DFT (PBEsol) run on alpha-quartz GeO2 [P3121], S migration by the interstitial mechanism, path: the lowest for long-range travel along one line, charge 0 (remark: a rival form or path lies close; not checked against measurements) finished: activation volume for migration (positive when the barrier increases with pressure) = -4.8 Å^3, strain derivative of the migration barrier for biaxial strain in the (001) plane (tensile positive) = 65 meV/%, min. dE_m/dε over orientations (uniaxial stress ∥ [100], tensile ε > 0) = 15 meV/%, (∂Em/∂ε)_max over orientations, uniaxial stress along [100], tension positive = 25 meV/%
HSE06 hybrid DFT run on wurtzite beryllium oxide [No. 186], diffusion of the Ti_Be-V_Be complex, path: the lowest for long-range travel within one plane, charge 0 (remark: a rival form or path lies close; not checked against measurements) finished: activation volume for migration (positive when the barrier increases with pressure) = 3.9 Å^3, strain derivative of the migration barrier for biaxial strain in the (001) plane (tensile positive) = -231 meV/%, min. dE_m/dε over orientations (uniaxial stress ∥ [100], tensile ε > 0) = -158 meV/%, (∂Em/∂ε)_max over orientations, uniaxial stress along [100], tension positive = -7 meV/%
HSE06 hybrid DFT run on rhombohedral LAO [No. 167], In_i migration, path: the lowest for long-range travel within one plane, charge +1 (remark: rough, as the host's stress is far from linear; depends on the cell's size; a rival form or path lies close; not checked against measurements) finished: activation volume for migration (positive when the barrier increases with pressure) = 6.0 Å^3, strain derivative of the migration barrier for biaxial strain in the (001) plane (tensile positive) = -273 meV/%, min. dE_m/dε over orientations (uniaxial stress ∥ [100], tensile ε > 0) = -328 meV/%, (∂Em/∂ε)_max over orientations, uniaxial stress along [100], tension positive = 83 meV/%
HSE06 hybrid DFT run on GaAs (gallium arsenide), Ar_i migration, path: the lowest for long-range travel, charge 0 (remark: the same calculation in r2SCAN missed its lab check) finished: activation volume for migration (positive when the barrier increases with pressure) = 4.9 Å^3, strain derivative of the migration barrier for biaxial strain in the (001) plane (tensile positive), minimum over orientations = -35 meV/%, strain derivative of the migration barrier for biaxial strain in the (001) plane (tensile positive), maximum over orientations = -20 meV/%, min. dE_m/dε over orientations (uniaxial stress ∥ [110], tensile ε > 0) = -55 meV/%, (∂Em/∂ε)_max over orientations, uniaxial stress along [110], tension positive = 35 meV/%